First-principles data

AlHCl_ads → AlCl_ads + H_ads on aluminum-terminated Al3Ti(110) by rev-vdW-DF2 (remark: this method puts whole depositions too far uphill) → reaction energy with each species adsorbed separately 0.05 eV
unpassivated, adsorbate-free p(2x2) Ge(100) with asymmetric surface dimers, reaction BCl3 → BCl2* + Cl*, surface cell area 1.28 nm² by rev-vdW-DF2//r2SCAN+rVV10 (remark: not checked against measurements) → ΔE_r for forming the adsorbed products from the non-interacting reactants -1.03 eV
surface reaction HCOOH* + O* ⟶ HCOO* + OH* on the Mo(110) slab by RPBE//rev-vdW-DF2 (remark: not checked against measurements) → reaction energy with each species adsorbed separately 0.04 eV
the reaction RuF5* + H* → RuF4* + HF* on Ru(0001) by RPBE//rev-vdW-DF2 (remark: this method puts whole depositions too far uphill) → reaction energy with each species adsorbed separately 0.33 eV
the reaction MoCl* + H* → Mo* + HCl* on Mo/Si-terminated tetragonal MoSi2(110) by rev-vdW-DF2 (remark: this method puts whole depositions too far uphill) → reaction energy with each species adsorbed separately 1.85 eV
CHC* → C2* + H* on Co/Si-terminated CoSi2(110) by rev-vdW-DF2 (remark: not checked against measurements) → reaction energy with each species adsorbed separately 0.43 eV
the reaction CH3NH2* → CH2NH2* + H* on Si-terminated C54-TiSi2(111) by rev-vdW-DF2 (remark: not checked against measurements) → reaction energy with each species adsorbed separately 0.22 eV
surface reaction WOF4* + H* ⟶ WOF3* + HF* on the W(110) slab by r2SCAN+rVV10//rev-vdW-DF2 (remark: this method puts whole depositions too far uphill) → reaction energy with each species adsorbed separately 1.02 eV
NiAl(110) with 1.1 Cl per nm² on its terrace, etch step *Ni + *Cl → NiCl(g) (the Ni is an adatom, and takes Cl from the terrace), 0.92 nm² cell by rev-vdW-DF2//r2SCAN+rVV10 (remark: not checked against measurements; another form of the site takes a further ligand with no barrier; the open-shell product is less sure) → reaction energy including product desorption 3.19 eV
dissociation step *CCN → *CN + *C on the Al-terminated (110) facet of Al3Ta by optB88-vdW//rev-vdW-DF2 (remark: not checked against measurements) → reaction energy with each species adsorbed separately 1.24 eV
SiICH2CHCH2* dissociation into CH2CHCH2* and SiI* on the Ni/Si-terminated NiSi(111) surface by r2SCAN+rVV10//rev-vdW-DF2 (remark: not checked against measurements; the surface itself rearranges) → reaction energy with each species adsorbed separately -0.90 eV
reaction Al(CH3CH(CH2)CH3)(CH3CH(CH3)O)* → Al(CH3CH(CH2)CH3)* + CH3CH(CH3)O* on Al-terminated γ-TiAl(110) by optB88-vdW//rev-vdW-DF2 (remark: this method puts whole depositions too far uphill) → reaction energy with each species adsorbed separately 0.25 eV
hydrogen-covered Si(001)-(2×1) surface, apart from the reaction site, with one tin atom in the nearest equivalent top-layer site that has no bond to the reaction site, reaction Cl* + H* → HCl(g) (recombinative desorption) at neighbouring atoms of two dimers in one row (Si-Cl and Si-H), 2.36 nm² supercell by HSE06-D3(BJ)//r2SCAN+rVV10 (remark: not checked against measurements) → ΔE_rxn (separated products) 3.17 eV
the reaction CH2C* → CHC* + H* on Si-terminated NbSi2(10-12) by rev-vdW-DF2 (remark: not checked against measurements) → reaction energy with each species adsorbed separately -0.15 eV
the reaction RhCl(PF3)2* + Al(CH3)2* → Al(CH3)2Cl* + Rh(PF3)2* on Rh(111) by r2SCAN+rVV10//rev-vdW-DF2 (remark: this method puts whole depositions too far uphill; the slab's lower magnetic state isn't used) → reaction energy with each species adsorbed separately 0.26 eV
non-crystalline SiC hydrogenated to 42 at.% H (cell formula Si40C44H60), reaction Si-CH3 + HCl → Si-Cl + CH4 of one molecule with one Si-CH3 bond, at a representative 1.89 Å Si–C bond, with the attacked Si coordinated by 4 C, and the leaving C by 3 H and 1 Si at 111°, 111° and 112° to that bond by rev-vdW-DF2 on r2SCAN+rVV10 geometries (remark: the same calculation in r2SCAN+rVV10 missed its lab check on reaction energies; the glass is a bond-switching model) → net reaction energy (zero at infinitely separated molecule and glass, byproduct evolved as free gas, exothermic negative) -1.23 eV
clean Si(001)-2×1 with rebonded SB steps, reaction SiH3CH3(g) → SiH2CH3* + H* (dissociative adsorption) at two neighbouring rebonded atoms at a step's foot (bare Si and bare Si), 4.73 nm² cell by r2SCAN+rVV10 (remark: not checked against measurements; a structure isn't fully relaxed; the steps were kept buckled, though a level form with spins is lower in some methods) → energy change on going from the separated reactants to the product -2.49 eV
reaction Ir(MeCp)(chd)* → Ir(cyclo[C(CH2)CHCHCHCH])(chd)* + H* on Ir(211), chd: 1,3-cyclohexadiene by rev-vdW-DF2 (remark: this method puts whole depositions too far uphill; a pose with a barely broken bond is lower) → reaction energy with each species adsorbed separately -1.13 eV
dissociation of adsorbed SiC into C and Si adatoms on the Al-terminated RuAl(100) surface by rev-vdW-DF2 (remark: not checked against measurements) → reaction energy with each species adsorbed separately 0.32 eV
Si0.5Ge0.5(100)-(2×1), with one Cl on each dimer atom, etch step (*Si)SiCl3 + *Ge-Cl → *Si-*Ge + SiCl4(g), where the two that stay were already bonded before the step (SiCl4 leaving, with a neighbour's Cl; once the site has reacted with 2 HCl), 1.22 nm² supercell by HSE06-D3(BJ)//r2SCAN+rVV10 (remark: r2SCAN+rVV10 missed its lab check on desorption; includes the strain of a crowded layer; one random arrangement of the alloy) → reaction energy including product desorption 0.82 eV, energy change on desorption of the gaseous product 0.43 eV
bare TiN(100), reaction ZnEt2 → C4H9Zn* + H* (by C-H scission, on the surface's metal atoms; ZnEt2 = diethylzinc), 1.16 nm² cell by RPBE//r2SCAN+rVV10 (remark: not checked against measurements) → ΔE_r for forming the adsorbed products from the non-interacting reactants 1.51 eV
SiI2CH3_ads → SiICH3_ads + I_ads on silicon-terminated TaSi2(10-12) by RPBE//rev-vdW-DF2 (remark: not checked against measurements; the surface itself rearranges) → reaction energy with each species adsorbed separately -0.18 eV
Cu2O(100) model of the Cu native oxide, with 5.6 bridging OH sites per nm², reaction O-H* + MoCl5 → O-MoCl4* + HCl at a full inhibitor layer of aniline (bound by aniline + OH* → C6H6N* + H2O; 4.2 per nm²), less one molecule per cell,, surface cell area 1.43 nm² by HSE06-D3(BJ)//r2SCAN+rVV10 (remark: not checked against measurements; its electronic state is in doubt) → overall reaction energy, separated reactants to separated products -1.00 eV
the reaction CH3C(CH3)NCHCH* → CH3CCH3* + CHCHN* on Si-terminated NiSi2(111) by RPBE//rev-vdW-DF2 (remark: not checked against measurements) → reaction energy with each species adsorbed separately 0.18 eV
SiH3SiHSiH3(a) → SiH3SiH(a) + SiH3(a) on the (110) face of CsCl-prototype RuSi terminated by both Ru and Si by optB88-vdW//rev-vdW-DF2 (remark: not checked against measurements; a bond is so stretched that an adsorbate may be little more than its pieces) → reaction energy with each species adsorbed separately -0.24 eV
reaction CuCl* + Zn* → ZnCl* + Cu* on Cu(111) by rev-vdW-DF2 (remark: this method puts whole depositions too far uphill) → reaction energy with each species adsorbed separately -0.10 eV
CH3CO* → CH3C* + O* on Al/Rh-terminated RhAl(110) by optB88-vdW//rev-vdW-DF2 (remark: not checked against measurements) → reaction energy with each species adsorbed separately 0.06 eV
F–P bond cleavage in adsorbed PF, leaving F* and P*, on CoAl(110) with mixed Al/Co termination by r2SCAN+rVV10//rev-vdW-DF2 (remark: not checked against measurements; the slab's lower magnetic state isn't used) → reaction energy with each species adsorbed separately -0.43 eV
dissociation of Ta(NH)Cl3* into TaNCl3* and H* on N-terminated ε-TaN(10-11) by r2SCAN+rVV10//rev-vdW-DF2 (remark: this method puts whole depositions too far uphill) → reaction energy with each species adsorbed separately -1.00 eV
the reaction C2H2* → 2 CH* on Al/Ir-terminated IrAl(110) by optB88-vdW//rev-vdW-DF2 (remark: not checked against measurements) → reaction energy with each species adsorbed separately 1.25 eV
reaction Mo((CH3)3CN)2(NH)* → Mo((CH3)3CN)2* + NH* on Mo/N-terminated β-Mo2N(001) by RPBE//rev-vdW-DF2 (remark: this method puts whole depositions too far uphill; the program warned about an electronic state) → reaction energy with each species adsorbed separately -0.32 eV
amorphous HfO2 with 6.7 OH/nm², reaction MoO2Cl2 → MoO2Cl* + Cl* at a full inhibitor layer of trimethoxy(propyl)silane (bound by Si(nPr)(OMe)3 + H* → SiC5H13O2* + CH4O; 2.5 per nm²), surface cell area 1.19 nm² by HSE06-D3(BJ)//r2SCAN+rVV10 (remark: not checked against measurements; in the adsorbed product the ligand only bridges to the surface; one patch of a glass that a learned potential made) → ΔE_r for forming the adsorbed products from the non-interacting reactants -1.39 eV